Simulation summary

Compound & Symmetry & System & Method & Result \\
\hline
CdIr2Sn2 & P-3m1 & +1% biaxial strain in the (0001) plane & PBEsol & density of states N(E) averaged over approximately E$_F$ ± 0.2 eV 0.469 states/eV per atom; strain-induced change in total energy 2.177 meV per atom; average in-plane normal stress (+ tensile, − compressive) 1.702 GPa \\
Co$_2$HfSi$_2$ & I4/mmm & - & OFR2 & density of states N(E) averaged over approximately E$_F$ ± 0.2 eV 0.461 states/eV per atom \\
CaAg3Zn2 & P6/mmm & - & BEEF-vdW & density of states N(E) averaged over approximately E$_F$ ± 0.2 eV 0.332 states/eV per atom \\
CuMgBi & C2/m & - & AM05 & density of states N(E) averaged over approximately E$_F$ ± 0.2 eV 0.333 states/eV per atom \\
ordered ScSe$_{0.5}$Te$_{0.5}$ & P6$_3$/mmc & - & r²SCAN & density of states N(E) averaged over approximately E$_F$ ± 0.2 eV 0.580 states/eV per atom \\
Ru$_2$N & R-3m & external pressure of 8 GPa & LDA & density of states N(E) averaged over approximately E$_F$ ± 0.2 eV 0.959 states/eV per atom; Fermi velocity averaged over the Fermi surface 4.784 10⁵ m/s \\
YTiB4 & Immm & on the lattice of YZrB4 & HSE06 & density of states N(E) averaged over approximately E$_F$ ± 0.2 eV 0.202 states/eV per atom \\
W$_2$IrCo & Pmmm & - & r2SCAN+rVV10 & density of states N(E) averaged over approximately E$_F$ ± 0.2 eV 0.505 states/eV per atom; Fermi velocity averaged over the Fermi surface 5.224 10⁵ m/s \\
CaPtAl2 & R3m & on the lattice of BaPtAl2 & HSEsol & density of states N(E) averaged over approximately E$_F$ ± 0.2 eV 0.398 states/eV per atom; Fermi velocity averaged over the Fermi surface 7.591 10⁵ m/s \\
ZrPt$_8$ & I4/mmm & - & r²SCAN & density of states N(E) averaged over approximately E$_F$ ± 0.2 eV 0.885 states/eV per atom \\
SrMg$_5$ & P6/mmm & - & vdW-DF2 & density of states N(E) averaged over approximately E$_F$ ± 0.2 eV 0.583 states/eV per atom \\
La$_2$PSe & P4/mmm & - & LDA+SOC & density of states N(E) averaged over approximately E$_F$ ± 0.2 eV 0.376 states/eV per atom; Fermi velocity averaged over the Fermi surface 6.727 10⁵ m/s \\
AgGaSSe & R3m & - & MGGAC & density of states N(E) averaged over approximately E$_F$ ± 0.2 eV 0.472 states/eV per atom \\
NbNi$_2$Al & P6$_3$/mmc & - & OFR2 & density of states N(E) averaged over approximately E$_F$ ± 0.2 eV 0.595 states/eV per atom \\
Co$_2$C & Pnnm & (001) in-plane biaxial strain of -2.25% & LAK & density of states N(E) averaged over approximately E$_F$ ± 0.2 eV 0.898 states/eV per atom; strain-induced change in total energy 12.97 meV per atom; average in-plane normal stress (+ tensile, − compressive) -10.54 GPa \\
PbSiGe$_2$ & C2/m & [010] axis strained by +3%, remaining dimensions unchanged & PBEsol & density of states N(E) averaged over approximately E$_F$ ± 0.2 eV 0.084 states/eV per atom; strain-induced change in total energy 6.976 meV per atom; uniaxial stress (tension positive) 2.782 GPa \\
LaAg$_2$HgSi & I4mm & - & PBEsol & density of states N(E) averaged over approximately E$_F$ ± 0.2 eV 0.455 states/eV per atom \\
Ti$_3$Mo$_2$Pt & P4/mmm & - & optPBE-vdW & density of states N(E) averaged over approximately E$_F$ ± 0.2 eV 1.039 states/eV per atom \\
WCo$_2$ & Immm & - & rev-vdW-DF2 & density of states N(E) averaged over approximately E$_F$ ± 0.2 eV 1.315 states/eV per atom; Fermi velocity averaged over the Fermi surface 2.512 10⁵ m/s; spin polarization near the Fermi level -24.84 %; highest spin magnetic moment among all atomic sites 0.384 Bohr magnetons \\
Ru$_3$Sb & P6$_3$/mmc & - & r²SCAN & density of states N(E) averaged over approximately E$_F$ ± 0.2 eV 1.507 states/eV per atom \\
TaPtS$_3$Se & P3m1 & - & HSE06 & density of states N(E) averaged over approximately E$_F$ ± 0.2 eV 0.276 states/eV per atom \\
Ti$_3$Mo$_5$ & C2 & - & r²SCAN & density of states N(E) averaged over approximately E$_F$ ± 0.2 eV 0.890 states/eV per atom \\
SrLaZn$_2$Ga$_2$ & P-3m1 & - & HISS & density of states N(E) averaged over approximately E$_F$ ± 0.2 eV 0.409 states/eV per atom \\
InPd & P6$_3$/mmc & - & r2SCAN-L & density of states N(E) averaged over approximately E$_F$ ± 0.2 eV 0.352 states/eV per atom; Fermi velocity averaged over the Fermi surface 9.256 10⁵ m/s \\
TiNiSi & C2/m & - & HSE03 & density of states N(E) averaged over approximately E$_F$ ± 0.2 eV 0.524 states/eV per atom \\
MgGePAs & R3m & - & N12 & density of states N(E) averaged over approximately E$_F$ ± 0.2 eV 0.088 states/eV per atom \\
Ta$_4$Cr & I4/m & - & LDA & density of states N(E) averaged over approximately E$_F$ ± 0.2 eV 1.137 states/eV per atom \\
SnNiSb & F-43m & - & r²SCAN & density of states N(E) averaged over approximately E$_F$ ± 0.2 eV 0.568 states/eV per atom; Fermi velocity averaged over the Fermi surface 7.163 10⁵ m/s; Drude ħω_p (rms average over x, y and z) 6.217 eV; direction-averaged ρλ 9.628 10⁻¹⁶ Ω m² \\
MgCuZnCdSe$_4$ & I-4 & external pressure of 4 GPa & LDA & density of states N(E) averaged over approximately E$_F$ ± 0.2 eV 0.530 states/eV per atom \\
HfNb & Cmmm & - & HSE06 & density of states N(E) averaged over approximately E$_F$ ± 0.2 eV 1.179 states/eV per atom; Fermi velocity averaged over the Fermi surface 5.354 10⁵ m/s \\
RuCo$_2$Ag & P3m1 & - & TASK & density of states N(E) averaged over approximately E$_F$ ± 0.2 eV 0.850 states/eV per atom; Fermi velocity averaged over the Fermi surface 3.473 10⁵ m/s; spin polarization near the Fermi level -24.78 %; highest spin magnetic moment among all atomic sites 1.968 Bohr magnetons \\
Ru$_2$Co & C2/c & - & LDA & density of states N(E) averaged over approximately E$_F$ ± 0.2 eV 1.168 states/eV per atom; highest spin magnetic moment among all atomic sites 0.000 Bohr magnetons \\